Relaxed structures from a DFT study of a regular Si-O bond near the interface of orthorhombic HfO2(100) on amorphous SiO2

They can include metastable forms and reference structures, such as a clean host or a free molecule. Learned potentials proposed many of the starting structures, and made any amorphous part.

A reaction's end (H2Hf50O175Si37), relaxed in r2SCAN:
264
Lattice="11.2608 0 0 0.0512 11.2991 0 0 0 25.829" pbc="T T T"
O 9.638 7.983 0.005
O 11.157 10.229 0.023
O 6.698 1.084 0.136
O 2.87 6.018 0.164
O 4.933 7.641 0.213
O 9.264 1.913 0.298
O 0.337 6.771 0.324
O 7.232 8.849 0.263
O 4.848 4.143 0.417
O 2.441 10.919 0.386
Hf 2.396 1.844 0.947
Hf 9.069 4.122 0.951
Hf 1.085 4.964 0.959
Hf 3.541 9.297 1.084
Hf 11.245 8.585 1.185
Hf 6.799 10.694 1.25
Hf 4.613 5.875 1.29
Hf 10.419 0.617 1.431
Hf 5.869 2.795 1.352
Hf 8.19 7.386 1.401
O 8.751 10.706 1.741
O 4.218 1.594 1.778
O 10.861 3.687 1.837
O 6.552 6.184 1.868
O 1.848 8.421 1.883
O 0.945 1.091 2.445
O 7.666 3.32 2.415
O 2.012 3.394 2.43
O 5.312 10.05 2.391
O 8.856 5.589 2.568
O 4.149 7.875 2.638
O 9.888 7.904 2.55
O 6.459 1.014 2.716
O 3.205 5.565 2.657
O 10.992 10.194 2.666
O 0.715 6.104 2.943
O 5.285 3.994 3.03
O 7.476 8.626 2.993
O 3.014 10.668 3.02
O 9.761 1.616 3.113
Hf 4.59 0.511 3.599
Hf 0.258 2.84 3.608
Hf 7.029 5.097 3.638
Hf 2.413 7.298 3.609
Hf 9.236 9.661 3.706
Hf 7.913 1.809 4.011
Hf 3.412 4.058 4.013
Hf 10.261 6.28 4.011
Hf 5.628 8.557 3.956
Hf 1.257 10.835 3.973
O 3.473 1.958 4.451
O 10.287 4.216 4.508
O 5.792 6.493 4.472
O 1.233 8.743 4.493
O 8.054 11.05 4.518
O 0.498 1.284 5.014
O 7.26 3.556 5.046
O 9.517 8.077 5.043
O 5.036 10.315 5.011
O 2.725 5.805 5.11
O 1.66 3.536 5.208
O 8.424 5.806 5.195
O 3.911 8.049 5.231
O 10.665 10.338 5.244
O 6.14 1.294 5.298
O 4.641 4.243 5.719
O 0.156 6.505 5.725
O 6.903 8.785 5.684
O 2.445 11.039 5.715
O 9.111 2.014 5.753
Hf 2.285 1.794 6.264
Hf 9.06 4.069 6.276
Hf 4.544 6.323 6.264
Hf 0.062 8.598 6.255
Hf 6.816 10.853 6.266
Hf 10.312 0.625 6.598
Hf 5.826 2.867 6.648
Hf 8.073 7.397 6.581
Hf 3.629 9.636 6.599
Hf 1.345 5.111 6.651
O 10.887 3.938 7.149
O 6.388 6.193 7.103
O 1.903 8.511 7.12
O 4.102 1.724 7.172
O 8.629 10.774 7.152
O 0.825 1.123 7.582
O 9.851 7.925 7.625
O 5.386 10.197 7.641
O 7.604 3.416 7.698
O 3.137 5.633 7.677
O 8.742 5.656 7.812
O 4.264 7.928 7.827
O 10.987 10.166 7.8
O 6.489 1.147 7.938
O 1.976 3.369 7.906
O 0.748 6.228 8.341
O 7.485 8.517 8.33
O 9.728 1.722 8.411
O 5.232 3.933 8.415
O 3.058 10.763 8.36
Hf 4.714 0.633 8.934
Hf 0.173 2.865 8.923
Hf 6.925 5.187 8.888
Hf 2.489 7.394 8.857
Hf 9.177 9.69 8.864
Hf 1.21 10.78 9.131
Hf 10.148 6.403 9.171
Hf 7.892 1.904 9.324
Hf 3.408 4.021 9.328
Hf 5.667 8.672 9.274
O 1.187 8.723 9.64
O 5.696 6.575 9.691
O 10.268 4.326 9.795
O 3.497 1.944 9.945
O 8.194 11.193 9.921
O 0.599 1.212 10.096
O 2.711 5.804 10.234
O 9.529 8.129 10.221
O 5.103 10.426 10.244
O 10.648 10.335 10.337
O 7.266 3.686 10.382
O 8.35 5.941 10.376
O 3.839 8.154 10.464
O 6.138 1.446 10.595
O 1.583 3.524 10.594
O 4.623 4.27 11.037
O 11.25 6.533 11
O 6.928 8.911 10.969
O 9.118 2.186 11.115
O 2.263 10.823 11.081
Hf 4.48 6.38 11.414
Hf 0.096 8.623 11.411
Hf 2.166 1.548 11.476
Hf 9.012 4.252 11.456
Hf 6.702 10.927 11.642
Hf 9.969 0.415 11.659
Hf 1.236 5.254 11.812
Hf 8.126 7.513 11.873
Hf 5.904 3.048 12.088
Hf 3.365 9.443 12.225
O 6.325 6.308 12.25
O 1.799 8.221 12.273
O 10.824 3.979 12.481
O 8.442 11.041 12.55
O 0.303 1.478 12.612
O 3.009 5.801 12.797
O 3.475 1.066 12.925
O 8.798 5.764 12.943
O 9.831 8.166 12.86
O 10.971 10.288 12.912
O 4.588 7.764 13.017
O 5.148 10.372 13.047
O 6.089 1.269 13.107
O 1.904 3.314 13.238
O 7.528 3.73 13.176
Si 0.297 2.88 13.393
O 4.566 3.45 13.585
O 7.256 8.205 13.581
Si 4.774 0.529 13.743
Si 6.005 7.223 13.747
O 0.788 5.869 13.752
Si 10.298 9.258 13.982
Si 7.868 5.078 14.102
O 2.72 9.877 14.11
Si 2.271 6.126 14.265
Si 3.174 3.533 14.353
O 6.541 5.865 14.622
O 0.314 8.681 14.789
O 11.019 2.707 14.86
O 2.907 4.921 15.15
O 2.6 7.468 15.125
Si 1.875 8.955 15.099
O 9.193 9.62 15.107
O 4.738 0.694 15.374
O 2.835 2.379 15.447
O 8.798 4.927 15.424
H 4.258 7.727 15.363
O 5.25 7.749 15.397
O 0.385 0.304 15.953
H 5.527 7.124 16.083
Si 11.036 1.776 16.177
Si 4.08 1.852 16.33
O 9.508 7.347 16.383
O 5.023 3.186 16.489
O 9.482 1.578 16.582
Si 9.212 8.935 16.589
O 1.831 9.524 16.635
Si 9.433 5.758 16.668
O 10.833 5.038 17.061
Si 0.6 10.461 17.116
O 0.562 2.622 17.309
O 7.47 3.123 17.254
O 7.787 9.134 17.395
O 10.457 9.652 17.369
Si 6.01 3.627 17.688
O 3.668 1.424 17.846
Si 8.654 2.203 17.816
O 8.61 5.582 18.036
Si 11.068 3.812 18.109
O 6.07 5.216 18.071
O 0.961 11.267 18.475
O 7.984 1.003 18.653
O 9.693 3.123 18.668
Si 7.077 8.916 18.865
O 5.538 2.815 19.001
Si 7.332 5.82 18.952
O 5.455 9.045 19.135
Si 4.25 1.889 19.307
O 0.695 4.301 19.34
O 7.318 7.385 19.279
O 1.27 6.895 19.666
Si 8.42 0.118 19.928
O 7.783 9.96 19.874
Si 0.338 10.938 19.931
O 10.053 11.294 19.945
O 4.74 0.583 20.098
O 0.515 9.356 20.083
O 3.286 2.683 20.362
O 7.455 5.046 20.355
Si 1.167 5.431 20.36
O 3.069 8.74 20.366
Si 1.539 8.229 20.554
Si 4.679 8.791 20.565
O 2.638 5.122 20.92
O 0.978 0.471 21.112
O 5.081 4.369 21.181
O 8.003 0.903 21.251
O 5.173 7.439 21.311
Si 3.57 3.919 21.413
O 0.177 5.515 21.643
Si 4.697 0.202 21.677
Si 6.587 4.629 21.654
O 5.073 9.93 21.651
O 1.092 7.923 22.085
O 7.237 3.28 22.233
O 3.264 0.452 22.319
Si 7.247 1.685 22.407
Si 1.694 0.681 22.53
O 5.752 1.087 22.522
O 6.513 5.791 22.783
Si 0.456 6.608 22.815
Si 5.457 7.025 22.857
O 3.389 3.679 23.011
O 1.4 2.158 23.126
O 4.083 6.675 23.62
O 1.246 10.898 23.64
O 10.355 6.766 23.661
O 6.157 8.228 23.714
O 8.093 1.42 23.764
O 1.613 6.188 23.844
Si 2.52 2.858 24.114
Si 2.821 6.947 24.638
O 3.314 1.737 24.941
O 2.649 8.477 25.13
Si 5.859 8.681 25.22
Si 1.144 11.073 25.228
Si 7.898 1.931 25.257
Si 10.141 6.435 25.25
O 1.878 3.582 25.476
O 10.633 4.786 25.503
O 7.404 3.43 25.611
O 5.186 10.105 25.605
O 0.582 1.241 25.748
O 8.592 5.891 25.794

A reaction's end (H2Hf50O175Si37), relaxed in r2SCAN:
264
Lattice="11.2608 0 0 0.0512 11.2991 0 0 0 25.829" pbc="T T T"
O 9.647 7.972 0.01
O 11.166 10.214 0.023
O 6.705 1.08 0.125
O 2.878 6.011 0.146
O 4.951 7.629 0.209
O 9.27 1.913 0.313
O 0.351 6.762 0.315
O 7.245 8.84 0.268
O 4.847 4.132 0.423
O 2.448 10.908 0.39
Hf 2.402 1.832 0.948
Hf 9.079 4.116 0.957
Hf 1.098 4.955 0.955
Hf 3.555 9.289 1.079
Hf 11.256 8.571 1.185
Hf 6.806 10.69 1.239
Hf 4.616 5.871 1.283
Hf 10.426 0.604 1.429
Hf 5.875 2.787 1.353
Hf 8.197 7.374 1.403
O 8.756 10.693 1.737
O 4.225 1.584 1.78
O 10.872 3.681 1.838
O 6.555 6.169 1.875
O 1.863 8.406 1.875
O 0.95 1.079 2.443
O 7.673 3.314 2.423
O 2.019 3.381 2.431
O 5.326 10.04 2.389
O 3.21 5.551 2.65
O 8.861 5.579 2.571
O 4.164 7.857 2.628
O 9.897 7.892 2.55
O 6.47 1.004 2.701
O 10.999 10.182 2.66
O 0.721 6.094 2.939
O 5.291 3.974 3.04
O 7.484 8.604 2.999
O 3.025 10.653 3.018
O 9.767 1.604 3.11
Hf 4.603 0.504 3.596
Hf 0.263 2.827 3.606
Hf 7.034 5.085 3.641
Hf 2.425 7.287 3.603
Hf 9.242 9.65 3.701
Hf 7.915 1.802 4.003
Hf 3.416 4.041 4.009
Hf 10.269 6.267 4.009
Hf 5.635 8.545 3.954
Hf 1.266 10.822 3.966
O 3.468 1.941 4.447
O 10.286 4.201 4.508
O 5.799 6.478 4.488
O 1.234 8.727 4.479
O 8.054 11.041 4.509
O 0.502 1.269 5.009
O 9.521 8.062 5.038
O 5.044 10.302 5.013
O 7.258 3.546 5.06
O 2.731 5.789 5.11
O 1.663 3.519 5.207
O 8.425 5.791 5.197
O 3.907 8.036 5.21
O 10.668 10.323 5.228
O 6.122 1.291 5.262
O 9.103 2 5.745
O 4.635 4.223 5.728
O 0.164 6.486 5.721
O 6.901 8.769 5.684
O 2.453 11.019 5.707
Hf 0.067 8.586 6.237
Hf 2.286 1.771 6.261
Hf 9.062 4.052 6.271
Hf 4.541 6.31 6.256
Hf 6.823 10.856 6.253
Hf 10.31 0.61 6.591
Hf 5.825 2.848 6.647
Hf 1.347 5.087 6.646
Hf 8.072 7.387 6.579
Hf 3.644 9.621 6.592
O 10.885 3.925 7.136
O 6.375 6.175 7.143
O 1.919 8.483 7.098
O 8.641 10.735 7.132
O 4.107 1.714 7.176
O 0.827 1.097 7.568
O 9.862 7.903 7.605
O 5.407 10.177 7.648
O 7.598 3.416 7.735
O 3.137 5.606 7.694
O 8.741 5.64 7.807
O 4.302 7.887 7.788
O 11.004 10.144 7.779
O 6.521 1.12 7.855
O 1.952 3.343 7.907
O 0.749 6.199 8.337
O 7.504 8.488 8.324
O 3.066 10.719 8.343
O 9.717 1.709 8.372
O 5.222 3.919 8.448
Hf 2.49 7.386 8.815
Hf 9.203 9.672 8.845
Hf 4.746 0.61 8.928
Hf 0.139 2.834 8.913
Hf 6.936 5.164 8.884
Hf 10.161 6.39 9.145
Hf 1.226 10.758 9.121
Hf 7.855 1.905 9.334
Hf 3.375 3.957 9.332
Hf 5.673 8.667 9.267
O 1.173 8.69 9.612
O 10.244 4.321 9.763
O 5.782 6.575 9.83
O 3.456 1.889 9.915
O 8.305 11.21 9.924
O 0.593 1.186 10.067
O 9.592 8.123 10.195
O 2.664 5.803 10.286
O 3.802 8.145 10.321
O 10.68 10.308 10.319
O 5.063 10.363 10.251
O 6.151 1.315 10.411
O 8.336 5.958 10.368
O 7.182 3.71 10.489
O 1.559 3.504 10.621
O 7.016 8.96 10.916
O 9.132 2.203 11.041
O 11.221 6.503 11.006
O 4.477 4.217 11.071
O 2.265 10.785 11.095
Hf 4.419 6.392 11.322
Hf 9 4.248 11.429
Hf 0.157 8.618 11.403
Hf 2.146 1.5 11.468
Hf 9.912 0.399 11.589
Hf 6.688 10.953 11.572
Hf 1.199 5.252 11.818
Hf 8.228 7.546 11.833
O 1.866 8.104 12.212
Hf 3.442 9.371 12.247
Hf 5.875 3.48 12.355
O 10.799 3.99 12.454
O 0.246 1.472 12.553
O 5.872 5.665 12.624
O 8.39 11.101 12.558
O 4.733 7.814 12.713
O 9.844 8.203 12.849
O 8.816 5.8 12.86
O 10.955 10.315 12.862
O 3.377 1.14 13.01
O 5.959 1.558 13.023
O 3.085 5.744 13.03
O 5.177 10.525 13.005
O 1.803 3.297 13.322
O 7.75 3.707 13.298
H 3.734 4.984 13.275
Si 0.207 2.848 13.359
O 7.145 7.927 13.414
Si 4.766 0.668 13.699
O 0.742 5.918 13.691
O 4.34 3.667 13.768
Si 5.952 6.915 13.845
Si 10.283 9.326 13.965
O 2.774 9.736 14.111
Si 8.149 5.073 14.175
Si 2.941 3.452 14.544
Si 2.112 6.104 14.468
O 10.89 2.687 14.808
O 6.905 5.83 14.816
O 0.289 8.805 14.796
O 4.897 7.175 15.068
O 9.127 9.625 15.061
Si 1.864 8.947 15.165
O 4.794 0.755 15.342
O 2.554 4.811 15.335
O 2.322 7.402 15.338
O 9.223 4.949 15.379
O 2.758 2.246 15.578
O 0.351 0.367 15.922
H 5.16 6.726 15.876
Si 10.967 1.818 16.161
Si 4.094 1.799 16.385
O 9.56 7.419 16.426
O 4.953 3.189 16.533
O 9.439 1.585 16.614
Si 9.183 8.993 16.572
Si 9.543 5.833 16.706
O 1.811 9.622 16.654
Si 0.562 10.544 17.101
O 0.51 2.71 17.243
O 7.438 3.131 17.24
O 10.927 5.209 17.276
O 10.406 9.757 17.337
O 7.753 9.174 17.363
Si 5.982 3.632 17.701
Si 8.633 2.243 17.842
O 3.736 1.331 17.897
O 8.535 5.574 17.923
O 6.014 5.212 18.094
Si 11.084 3.854 18.159
O 0.843 0.07 18.458
O 8.001 1.047 18.712
O 9.678 3.184 18.664
Si 7.059 8.924 18.836
Si 7.31 5.829 18.906
O 5.564 2.797 19.018
O 5.447 9.047 19.148
O 7.327 7.393 19.232
Si 4.3 1.852 19.349
O 0.739 4.202 19.421
O 1.29 6.845 19.669
O 7.778 9.957 19.846
Si 8.425 0.103 19.949
Si 0.346 10.934 19.916
O 0.582 9.349 19.959
O 10.054 11.247 20.01
O 4.816 0.57 20.156
O 7.47 5.059 20.316
O 3.32 2.653 20.384
Si 1.192 5.392 20.388
O 3.086 8.697 20.401
Si 1.543 8.207 20.521
Si 4.694 8.771 20.583
O 2.662 5.101 20.956
O 1.012 0.426 21.111
O 5.105 4.361 21.178
O 7.997 0.843 21.291
O 5.215 7.419 21.31
Si 3.601 3.897 21.427
Si 6.619 4.622 21.622
Si 4.731 0.176 21.729
O 0.188 5.503 21.657
O 5.084 9.9 21.687
O 1.02 7.953 22.041
O 7.263 3.26 22.183
O 3.287 0.432 22.339
Si 7.262 1.673 22.421
Si 1.715 0.658 22.531
O 5.772 1.067 22.588
O 6.551 5.768 22.771
Si 0.447 6.628 22.802
Si 5.495 7.001 22.855
O 3.426 3.655 23.026
O 1.422 2.14 23.119
O 4.117 6.66 23.619
O 1.256 10.883 23.643
O 10.353 6.761 23.662
O 6.194 8.201 23.718
O 8.129 1.446 23.771
O 1.63 6.234 23.812
Si 2.537 2.839 24.115
Si 2.846 6.949 24.624
O 3.322 1.718 24.95
O 2.682 8.478 25.123
Si 10.149 6.426 25.25
Si 5.879 8.666 25.216
Si 1.152 11.06 25.229
Si 7.909 1.934 25.265
O 1.887 3.57 25.471
O 10.642 4.777 25.504
O 7.409 3.43 25.624
O 5.204 10.093 25.596
O 0.587 1.228 25.748
O 8.6 5.881 25.797

A reaction's end (H2Hf50O175Si37), relaxed in r2SCAN:
264
Lattice="11.2608 0 0 0.0512 11.2991 0 0 0 25.829" pbc="T T T"
O 9.638 7.984 0.005
O 11.158 10.23 0.023
O 6.698 1.084 0.135
O 2.87 6.019 0.166
O 4.933 7.641 0.212
O 9.265 1.914 0.298
O 0.336 6.772 0.325
O 7.231 8.849 0.263
O 4.848 4.144 0.418
O 2.442 10.921 0.386
Hf 2.397 1.845 0.946
Hf 9.069 4.122 0.951
Hf 1.085 4.964 0.958
Hf 3.541 9.297 1.084
Hf 11.246 8.586 1.184
Hf 6.8 10.695 1.249
Hf 4.613 5.876 1.29
Hf 10.42 0.618 1.431
Hf 5.87 2.795 1.352
Hf 8.191 7.387 1.401
O 8.751 10.706 1.74
O 4.218 1.594 1.778
O 10.861 3.687 1.837
O 6.552 6.184 1.868
O 1.848 8.421 1.884
O 0.946 1.091 2.445
O 7.667 3.321 2.415
O 2.013 3.395 2.43
O 5.313 10.051 2.391
O 8.856 5.59 2.568
O 4.149 7.876 2.638
O 9.889 7.904 2.55
O 6.46 1.015 2.716
O 3.208 5.566 2.659
O 10.992 10.195 2.666
O 0.716 6.104 2.943
O 5.286 3.993 3.03
O 7.476 8.627 2.994
O 3.015 10.668 3.019
O 9.762 1.616 3.113
Hf 4.591 0.511 3.598
Hf 0.259 2.841 3.608
Hf 7.03 5.097 3.638
Hf 2.413 7.298 3.609
Hf 9.237 9.661 3.706
Hf 7.914 1.809 4.011
Hf 3.413 4.058 4.013
Hf 10.262 6.28 4.01
Hf 5.628 8.557 3.956
Hf 1.258 10.836 3.973
O 3.473 1.958 4.451
O 10.288 4.216 4.508
O 5.792 6.493 4.472
O 1.234 8.743 4.493
O 8.054 11.05 4.518
O 0.499 1.284 5.014
O 7.261 3.556 5.046
O 9.518 8.077 5.043
O 5.037 10.315 5.011
O 2.726 5.805 5.111
O 1.66 3.536 5.208
O 8.425 5.806 5.195
O 3.912 8.05 5.231
O 10.665 10.338 5.244
O 6.141 1.294 5.298
O 4.641 4.243 5.72
O 0.157 6.505 5.725
O 6.903 8.785 5.684
O 2.445 11.039 5.715
O 9.112 2.014 5.753
Hf 2.286 1.793 6.264
Hf 9.061 4.069 6.276
Hf 4.545 6.324 6.264
Hf 0.062 8.598 6.255
Hf 6.816 10.853 6.266
Hf 10.312 0.625 6.598
Hf 5.826 2.866 6.648
Hf 8.073 7.397 6.581
Hf 3.629 9.636 6.599
Hf 1.346 5.111 6.651
O 10.888 3.938 7.149
O 6.388 6.193 7.103
O 1.904 8.511 7.12
O 4.103 1.723 7.172
O 8.63 10.774 7.152
O 0.826 1.123 7.582
O 9.852 7.925 7.625
O 5.387 10.197 7.641
O 7.605 3.416 7.698
O 3.137 5.632 7.677
O 8.742 5.656 7.812
O 4.264 7.928 7.827
O 10.987 10.166 7.8
O 6.49 1.146 7.938
O 1.976 3.369 7.907
O 0.749 6.228 8.341
O 7.486 8.516 8.33
O 9.729 1.722 8.411
O 5.232 3.932 8.415
O 3.058 10.762 8.361
Hf 4.714 0.633 8.934
Hf 0.174 2.865 8.923
Hf 6.925 5.187 8.888
Hf 2.489 7.394 8.857
Hf 9.177 9.69 8.864
Hf 1.211 10.779 9.132
Hf 10.149 6.403 9.172
Hf 7.892 1.903 9.324
Hf 3.409 4.021 9.328
Hf 5.668 8.671 9.274
O 1.187 8.722 9.64
O 5.696 6.574 9.691
O 10.269 4.326 9.795
O 3.498 1.944 9.946
O 8.195 11.193 9.922
O 0.6 1.211 10.096
O 2.712 5.804 10.234
O 9.529 8.129 10.222
O 5.104 10.425 10.244
O 10.648 10.335 10.338
O 7.267 3.685 10.382
O 8.351 5.94 10.376
O 3.839 8.154 10.464
O 6.138 1.446 10.595
O 1.584 3.523 10.595
O 4.624 4.269 11.037
O 11.25 6.532 11.001
O 6.928 8.91 10.969
O 9.118 2.185 11.115
O 2.263 10.823 11.081
Hf 4.48 6.38 11.414
Hf 0.097 8.622 11.412
Hf 2.167 1.547 11.477
Hf 9.013 4.252 11.457
Hf 6.702 10.927 11.642
Hf 9.969 0.414 11.659
Hf 1.236 5.253 11.812
Hf 8.127 7.512 11.874
Hf 5.904 3.047 12.088
Hf 3.365 9.443 12.225
O 6.326 6.307 12.25
O 1.8 8.22 12.274
O 10.824 3.978 12.483
O 0.303 1.477 12.612
O 8.442 11.04 12.55
O 3.009 5.8 12.797
O 3.475 1.064 12.925
O 8.798 5.764 12.943
O 9.831 8.165 12.861
O 10.972 10.287 12.912
O 4.589 7.764 13.017
O 5.149 10.371 13.048
O 6.09 1.268 13.106
O 1.904 3.313 13.238
O 7.528 3.729 13.176
Si 0.297 2.879 13.395
O 4.566 3.448 13.585
O 7.257 8.204 13.581
Si 4.775 0.528 13.743
Si 6.005 7.223 13.747
O 0.788 5.867 13.752
Si 10.298 9.258 13.983
Si 7.868 5.078 14.102
O 2.721 9.877 14.111
Si 2.271 6.124 14.265
Si 3.174 3.532 14.353
O 6.541 5.864 14.622
O 0.315 8.681 14.789
O 11.02 2.704 14.861
O 2.907 4.92 15.15
O 2.601 7.467 15.124
Si 1.876 8.954 15.099
O 9.195 9.621 15.109
O 4.739 0.695 15.374
O 2.835 2.377 15.446
O 8.797 4.925 15.424
H 4.258 7.725 15.362
O 5.251 7.75 15.396
O 0.385 0.302 15.957
H 5.531 7.128 16.083
Si 11.035 1.773 16.179
Si 4.08 1.852 16.33
O 9.506 7.346 16.38
O 5.021 3.188 16.488
O 9.48 1.576 16.583
Si 9.213 8.934 16.59
O 1.833 9.521 16.636
Si 9.432 5.758 16.667
O 10.832 5.037 17.061
Si 0.602 10.457 17.119
O 7.469 3.124 17.249
O 0.56 2.62 17.312
O 7.789 9.134 17.397
O 10.46 9.647 17.37
Si 6.009 3.629 17.686
O 3.669 1.424 17.845
Si 8.65 2.203 17.815
O 8.61 5.584 18.036
Si 11.065 3.811 18.11
O 6.071 5.218 18.069
O 0.968 11.259 18.479
O 7.975 1.006 18.653
O 9.688 3.123 18.667
Si 7.076 8.917 18.866
O 5.538 2.818 19
Si 7.332 5.821 18.952
O 5.454 9.045 19.134
Si 4.25 1.891 19.306
O 0.69 4.301 19.342
O 7.317 7.386 19.281
O 1.262 6.896 19.666
O 9.999 -0.001 19.931
Si 8.417 0.12 19.926
O 7.78 9.963 19.875
Si 0.336 10.938 19.933
O 4.742 0.585 20.097
O 0.507 9.357 20.096
O 3.286 2.685 20.359
O 7.454 5.045 20.355
Si 1.162 5.432 20.36
O 3.065 8.738 20.36
Si 1.535 8.228 20.556
Si 4.674 8.791 20.563
O 2.635 5.123 20.918
O 0.969 0.476 21.114
O 5.079 4.373 21.178
O 8.007 0.906 21.251
O 5.168 7.44 21.31
Si 3.568 3.921 21.41
O 0.176 5.514 21.646
O 5.065 9.93 21.65
Si 4.694 0.203 21.676
Si 6.585 4.63 21.652
O 1.098 7.919 22.088
O 7.231 3.279 22.233
O 3.261 0.458 22.313
Si 7.246 1.685 22.406
Si 1.692 0.684 22.53
O 5.753 1.082 22.521
O 6.511 5.793 22.782
Si 0.457 6.606 22.817
Si 5.455 7.026 22.856
O 3.388 3.68 23.008
O 1.398 2.16 23.127
O 4.082 6.675 23.62
O 1.248 10.9 23.64
O 10.355 6.767 23.662
O 6.155 8.229 23.713
O 8.093 1.421 23.763
O 1.612 6.184 23.848
Si 2.52 2.86 24.113
Si 2.82 6.947 24.64
O 3.314 1.738 24.94
O 2.647 8.478 25.131
Si 5.859 8.681 25.22
Si 1.145 11.074 25.228
Si 7.898 1.931 25.257
Si 10.14 6.436 25.251
O 1.879 3.584 25.475
O 10.633 4.787 25.503
O 7.404 3.431 25.611
O 5.186 10.106 25.605
O 0.583 1.242 25.748
O 8.592 5.892 25.795
